Within r2SCAN+rVV10, vacancy-compensated Ba-doped Pca2₁ Hf0.5Zr0.5O2, Ba on 6.25% of cation sites and vacancies on 3.12% of O sites ((111) growth plane, -2% biaxial strain, disorder represented by a single quasi-random Hf15Zr15Ba2O62 supercell) (remark: not checked against measurements) is found to have a cell length a of 5.257 angstrom, a lattice parameter b of 4.997 angstrom and a c of 5.084 angstrom.

Within CCSD(T)//ωB97X-D3(BJ), the gas-phase dissociative electron attachment e⁻ + NEt → C2H5⁻ + N (parent molecule: ethylnitrene) (remark: not checked against measurements) is found to have a thermodynamic threshold (T = 0 K) of 3.22 eV.

Within r2SCAN+rVV10, N2 adsorbed on α-cristobalite SiO2(101) with 2.4 –OSi(CH3)3 and 2.4 –OH per nm² (undissociated, 0.61 molecules/nm²) (remark: one of several forms of this termination) is found to have a Q_Bader(adsorbate), net of 0.00 e and an adsorbate-induced shift of the vacuum level of -0.01 eV.

Within r2SCAN+rVV10, the band of the Si-Cl stretch of Cl bonded to Si (mixed with the motion of the slab's own bonds; one mode per cell) at the reacting site before the step Cl* + H* → HCl(g) (at neighbouring atoms of two dimers in one row (Si-Cl and Sn-H)) on otherwise clean Si(001)-(2×1) surface (simulation cell of 2.4 nm²) is found to have a harmonic frequency of 533 cm⁻¹ and a harmonic frequency of the deuterated isotopologue (D replacing H) of 533 cm⁻¹.

Ge–Si oxidation by H2O2(aq) in SiGe modeled as the GeH(GeH3)(SiH3)-SiH3 cluster (3 extra explicit H2O, [etchant] = 1 M, multistep oxidation pathway) was studied in LC-ωPBE-D3(BJ)/SMD//B3LYP-D4 (remark: this method missed its lab check; no saddle was found, so a constrained structure stands in for it), where its Gibbs energy of the first transition state relative to the separated reactants (Si-O forms, Ge-Si breaks and 2 H transfers, 25 °C) equals 134.8 kJ/mol.

Within HSE06, O-deficient site (V_O) with added Cl close to the a-HfO2/a-InGaZn4O7 interface (within non-crystalline InGaZn4O7, 0.6 Å from interface no. 1) (remark: one site in one model; shallow levels aren't counted) is found to have an only stable charge state within the gap of amorphous InGaZn4O7 of 1 e.

O2* → 2 O* on the Si-terminated (112) surface of tetragonal MoSi2 with 7.3 preadsorbed O atoms per nm² (A = 1.24 nm²) was studied in harmonic transition-state theory on r2SCAN+rVV10//rev-vdW-DF2 (remark: the same calculation in rev-vdW-DF2 missed its lab check on clean surfaces' barriers; the surface itself rearranges; the layer rearranges into a lower form than its reference; an adsorbed state may be short-lived; it may split as it lands; the layer has a lower arrangement that the search missed; counts from the reactant's rearranged layer; the top may be too high, as its layer is in a higher form than the reactant's; may include a further rebuilding of the surface), where its log10(k_1/s⁻¹), forward step, T = 200 °C equals 6.3, its log10(k_1/s⁻¹), forward step, T = 300 °C equals 7.5 and its log10(k_1/s⁻¹), forward step, T = 400 °C equals 8.4.

Hf0.5Zr0.5O2 (polar orthorhombic, Pca2_1) co-doped with Gd on 6.25% and Sc on 6.25% of cation sites, with charge-compensating vacancies on 3.12% of the O sublattice (fully relaxed, single Hf14Zr14Gd2Sc2O62 SQS) was studied in PBEsol (remark: not checked against measurements; the polar phase is strongly distorted), where its cell length a equals 5.207 angstrom, its lattice parameter b equals 5.068 angstrom and its c equals 5.103 angstrom.

Within LAK on r2SCAN geometries, a Zn atom (bonded to 5 O; 3.82 Å from the defect) at an O vacancy (charge +2; the missing O was bonded to 2 In, 1 Ga and 1 Zn; nearest metals In at 2.4 Å, In at 2.5 Å, Zn at 2.5 Å, Ga at 2.9 Å and Ga at 3.4 Å) in a-InGaZnO4 obtained at a quenching rate of 3 K ps⁻¹ (remark: such values missed their lab check; a learned potential made the glass) is found to have a ⁶⁷Zn quadrupole coupling C_Q (eQV_zz/h) of 23.3 MHz.

the reaction MoCp2* + H* → Mo(Cp)* + CpH* on Mo(321) was studied in rev-vdW-DF2 (remark: the saddle is only one stage's, and another may be higher; the barrier may be far too high, as the path may not begin at the reactant's lowest pose; DFT didn't follow the whole path; the saddle is mainly another motion than the bond's breaking), where its molybdenum-carbon distance in the activated complex (bond being broken) equals 2.65 angstrom, its TS C···H distance (bond formation) equals 1.10 angstrom, its magnitude of the TS imaginary frequency with the slab atoms held fixed equals 29 cm⁻¹, its transition-state net Bader charge of the adsorbate equals -1.86 e and its ZPE correction to E_a,fwd equals 0.03 eV.

Within PBEsol + dilute-defect thermodynamics, orthorhombic TiSi2 [Fddd] (0.2 at% Ti above stoichiometry, a = short axis, b = intermediate axis, c = long axis) (remark: the same calculation in r2SCAN missed its lab check on diffusion in compounds; a lower path may exist) is found to have a Q_2V,eff (∥ c, 300 °C), E_f,2V + E_m,2V of 7.03 eV.

Within CCSD(T)//ωB97X-D3(BJ), gaseous Co(C2H4)2 (name: bis(ethylene)cobalt) (remark: not checked against measurements) is found to have a first vertical ionization energy of 6.33 eV, an adiabatic ionization energy (AIE) of 6.20 eV, an EA (adiabatic) of 0.33 eV and a vertical detachment energy of the anion of 0.88 eV.

Within scalar-relativistic r2SCAN, an isolated pair of neutral Ca and Zr atoms (lowest electronic state found, relative to the separate atoms) (remark: not checked against measurements; r2SCAN's free Zr atom has a configuration that isn't the lowest in CCSD(T)) is found to have a V(r = 1.6 Å) of 10.96 eV, a V(r = 1.8 Å) of 4.572 eV, a V(r = 2 Å) of 1.692 eV, a V(r = 2.2 Å) of 0.280 eV, a V(r = 2.4 Å) of -0.447 eV and a V(r = 2.6 Å) of -0.794 eV.

A Ga atom (bonded to 4 O; 3.20 Å from the defect) at interstitial H (charge -1; as H on metal; nearest metals Zn at 1.7 Å, Ga at 1.8 Å, In at 2.6 Å, Ga at 3.2 Å and Zn at 3.2 Å) in a-InGaZnO (In:Ga:Zn = 3:1:2) was studied in HSE06 on r2SCAN geometries (remark: such values missed their lab check; a learned potential made the glass; usually not the lowest form at this charge; the sign means little, as η is near 1), where its ⁷¹Ga quadrupole coupling constant (C_Q) equals 7.8 MHz.

gaseous NbBr2⁻ (quintet, anion of: niobium dibromide) was studied in r2SCAN-D4//ωB97X-D3(BJ) (remark: a ground state's spin is unsure), where its spin-state splitting E_triplet − E_quintet (no ZPE) equals 0.61 eV.

Within harmonic transition-state theory on rev-vdW-DF2, the decomposition of chemisorbed or physisorbed Ti(NH3)I4 to surface-bound Ti(NH3)I3 and I on N/Ti-terminated TiN(100) (remark: this method missed its lab check on barriers) is found to have a log10(k_1/s⁻¹), forward step, T = 200 °C of 6.9, a log10(k_1/s⁻¹), forward step, T = 300 °C of 7.9, a log10(k_1/s⁻¹), forward step, T = 400 °C of 8.5 and a log10 of the reverse reaction rate per site in s⁻¹ at unit coverages and 300 °C of 9.7.

Within TASK, a stack of amorphous HfO2 on monolayer MoS2 (interface 1) (remark: one small model of the interface; the same calculation in HSE06 missed its lab check) is found to have a valence band offset (VBM of monolayer MoS2 less that of amorphous HfO2) of 0.36 eV and a conduction band offset (CBM of amorphous HfO2 less that of monolayer MoS2) of 3.20 eV.

surface-bound CH3CHCH2 on silicon-terminated NiSi2(111) was studied in rev-vdW-DF2, where its shortest C-Si distance (adsorbate C, surface Si) equals 1.95 angstrom, its adsorbate C–H bond length equals 1.10 angstrom and its longest C–C bond in the adsorbed species equals 1.57 angstrom.

An O atom (bonded to 3 Ga; 3.54 Å from the defect) at an O vacancy (charge +2; the missing O was bonded to 3 Ga; nearest metals Ga at 2.0 Å, Ga at 2.1 Å, Ga at 2.7 Å, Ga at 3.0 Å and Ga at 3.0 Å) in non-crystalline Ga2O3 was studied in r2SCAN (remark: not checked against measurements; a learned potential made the glass; without the cell's charged background, about 0.2 eV higher per unit of positive charge; with the core hole its sign may differ), where its initial-state O 1s core-level binding energy shift relative to the O average in the defect-free film equals -0.52 eV and its initial-state O 1s core-level binding energy shift relative to the same atom in the defect-free structure equals 0.01 eV.

the gas-phase protolysis Rh(acac)(cod) + HCl → Rh(cod)Cl + Hacac (Hacac: acetylacetone (enol), acac: acetylacetonate, cod: 1,5-cyclooctadiene) was studied in transition-state theory with Eckart tunneling on PBE0-D3(BJ)//ωB97X-D3(BJ) (remark: the same calculation in ωB97M-V missed its lab check on rates), where its base-10 logarithm of the limiting high-pressure rate constant k_∞ in cm³ molecule⁻¹ s⁻¹ at 100 °C equals -15.9, its base-10 logarithm of the limiting high-pressure rate constant k_∞ in cm³ molecule⁻¹ s⁻¹ at 200 °C equals -15.4, its base-10 logarithm of the limiting high-pressure rate constant k_∞ in cm³ molecule⁻¹ s⁻¹ at 300 °C equals -15.0 and its base-10 logarithm of the limiting high-pressure rate constant k_∞ in cm³ molecule⁻¹ s⁻¹ at 400 °C equals -14.7.

Within r2SCAN on HSE06 geometries, Cu at the Si position in zinc-blende Si0.5Ge0.5 (an ordered alloy, charge 0, spin 1/2, about Cs symmetry, nucleus: Si with 4 Ge at 2.40 to 2.41 Å, 5.99 Å from the atom with the most spin) (remark: not the lowest state that a search found; not HSE06's ground state; probably depends on the cell's size; a mean over unlike nuclei or directions; sensitive to the k-mesh; rough, as it's sensitive to the k-mesh; the isotropic part lacks core polarization) is found to have an isotropic HFCC of ²⁹Si of -25.6 MHz and a ²⁹Si dipolar hyperfine coupling T (A∥ = a_iso + 2T) of -5.35 MHz.

The reaction Si-O + HF → Si-F + H-O of one molecule with one Si-O bond in organosilicate glass (SiCOH) with 25% of the bridging O atoms replaced by CH2 (Si32C16O48H32 supercell) (at one 1.62 Å bond picked for a low product, with the attacked Si bonded to 4 O, and the leaving O to 2 Si at an angle of 162° to the bond, at the transition state) was studied in r2SCAN+rVV10 (remark: the glass is a bond-switching model), where its Bader charge on the attacked Si atom equals 3.27 e, its Bader charge on the leaving O atom equals -1.56 e, its partial charge (Bader) on the molecule's F equals -0.81 e and its QTAIM charge of the transferred H atom equals 0.69 e.

Within HSE06, a Si vacancy near the interface of coherently strained Si0.75Ge0.25 on a Si(001) substrate (Si side of interface 1, 2.0 Å in, site bound to 4 Si) (remark: one site in one model; one charge is only metastable; a nearby site is lower; a lower state of another sort isn't counted; this method missed its lab check) is found to have a vertical transition level relative to the valence band maximum of Si0.75Ge0.25, q = +2 → +1 of -0.07 eV, a reorganization energy in the final charge state, q = +2 → +1 of 0.17 eV and a 1D configuration coordinate offset ΔQ, charge states +2/+1 of 4.6 amu^½ Å.

TiO2 (rutile, 8 f.u.) with Mg-for-Ti substitution (×1) and interstitial Mg (×1) (minimum-energy configuration among those examined, no residual stress, sp. gr. P1, rutile parent-cell axes (a ≤ b)) was studied in PBEsol (remark: not checked against measurements; undoped rutile TiO2 comes out much too soft; includes local shifts around the defects), where its polar displacement parallel to a averaged over titanium sites equals 0.064 angstrom, its average polar displacement of Ti along b equals 0.066 angstrom, its average polar displacement of Ti along c equals 0.021 angstrom and its ionic polarization calculated from formal charges equals 9.9 μC cm⁻².

WCl3_ads → WCl2_ads + Cl_ads on silicon-terminated tetragonal WSi2(112) was studied in optB88-vdW//rev-vdW-DF2 (remark: the same calculation in rev-vdW-DF2 missed its lab check), where its forward barrier E_a,fwd, referenced to the adsorbed reactant equals 0.00 eV.

Within r2SCAN-D4/SMD//B3LYP-D4, Ge–Ge bond cleavage in Ge(GeH3)(OH)2-GeH3 (Ge cluster model) by H2O, assisted by NH3, in aqueous solution (plus 3 explicit H2O, etchant conc. 1 M, proceeding associatively) (remark: this method missed its lab check; in ωB97M-V/SMD it lies below a neighboring minimum, so is no barrier from that side) is found to have a first transition-state free energy with respect to infinitely separated reactants (germanium–oxygen bond formation and hydrogen transfer, 25 °C) of 40.9 kJ mol⁻¹.

Within r2SCAN+rVV10//rev-vdW-DF2, CO* on Rh(111) at a CO precoverage of 4.0 nm⁻² (A = 1.01 nm²) (remark: the same calculation in rev-vdW-DF2 missed its lab check on clean surfaces; the slab's lower magnetic state isn't used) is found to have an E_ads (negative if bound) of -2.15 eV and an E_ads − E_ads(clean surface), positive if weaker of 0.16 eV.

an ordinary Si-Si bond close to the interface of SiO2 with Si0.5Ge0.5(001) coherently strained to Si (1.4 Å into the Si0.5Ge0.5 from interface 1, at a site bonded to 1 Ge + 1 O + 2 Si, Fermi level at the VBM of Si0.5Ge0.5) was studied in HISS (remark: one site in one model; not checked against measurements), where its E_f(q = +2) relative to the neutral as-built site equals 2.07 eV, its E_f(q = 0) relative to the neutral as-built site equals 0.09 eV and its E_f(q = -1) relative to the neutral as-built site equals 1.22 eV.

A surface Zr atom (bonded to 5 F and 4 O; 2.1 Å below the surface's top heavy atom; one of 3 alike) of fluorinated monoclinic ZrO2(-111) with a surface F density of 18.0 × 10¹⁴ cm⁻² was studied in r2SCAN ΔSCF on r2SCAN+rVV10 geometries (remark: its lab check passed, but had no case like this; the surface is metastable, as it has a lower form; less sure for a transition metal in a compound), where its Zr 3d5/2 BE shift from the substrate signal equals 1.36 eV, its initial-state term of ΔE_B(Zr 3d5/2) relative to the substrate line equals 0.99 eV and its ΔBE_final(Zr 3d5/2) vs. substrate peak equals 0.37 eV.

Within HSE06, I on Ge's site in GeSi3 [P-4m2] (an ordered alloy, with the pure elements as reservoirs) (remark: not checked against measurements) is found to have a formation energy with the Fermi level at midgap of 3.73 eV, a most stable charge state with the Fermi level at midgap of 1 e, an energy of formation for net charge +2 with the electron chemical potential at the VBM of 2.98 eV, an energy of formation for net charge +1 with the electron chemical potential at the VBM of 3.27 eV and an energy of formation for net charge 0 with the electron chemical potential at the VBM of 4.09 eV.

[Ge(OH)(H2O)3]+ (solvent: water) (seesaw geometry, singlet state) was studied in B3LYP-D4/C-PCM with no outer waters, where its r(Ge-OH) equals 1.835 angstrom, its shortest Ge–OH2 bond length equals 2.168 angstrom and its longest Ge–O(H2O) bond equals 2.410 angstrom.

An O atom (bonded to 1 In, 1 Ga and 2 Zn; 2.81 Å from the defect) at an O vacancy holding one H (charge +1; as H on metal; the missing O was bonded to 1 In, 1 Ga and 1 Zn; nearest metals Ga at 1.7 Å, Zn at 1.9 Å, In at 2.9 Å, Zn at 3.5 Å and Ga at 3.5 Å) in a-InGaZnO (In:Ga:Zn = 1:2:1) was studied in r2SCAN (remark: not checked against measurements; a learned potential made the glass; includes a lasting rearrangement of the glass; without the cell's charged background, about 0.2 eV higher per unit of positive charge; with the core hole its sign may differ), where its initial-state O 1s core-level binding energy shift relative to the O average in the defect-free film equals -0.10 eV and its initial-state O 1s core-level binding energy shift relative to the same atom in the defect-free structure equals 0.10 eV.